Computed values

AlAs<sub>4</sub>In<sub>3</sub> (#215), N replacing As (N<sub>As</sub>), ordered phase of the alloy by DFT-HSE06 -> only thermodynamically stable charge state 0.00 e